Simulation summary

RPBE predicts that an undercoordinated Si atom with three Si neighbours near the interface of a HfO₂/SiO₂ stack on Si(001) (0.6 Å into the Si from interface 4, the lower (001) face of Si against SiO2, total charge 0, reaction: Si-H + H2O → Si-OH + H2) (remark: one path at one site in one model; an end point may not be fully relaxed; the path dips below its start; the products have a lower arrangement; not checked against measurements) has a ΔE_rxn of -0.07 eV. HISS gives a near-interface Si dangling bond with two C and one N back-bonds at nitrided SiO2 on 4H-SiC(11-20) (0.6 Å into the 4H-SiC from interface 2, total charge 0, reaction: Si• + H2 → Si-H + H) (remark: one path at one site in one model; the end was held apart, and is no minimum; the same calculation in HSE06 missed its lab check) a ΔE_rxn of 0.43 eV.